According to DFT-r2SCAN, the (111) surface of Fe₃CoN₄ (P4̄3m) has a surface energy γ of 1.4 J/m2.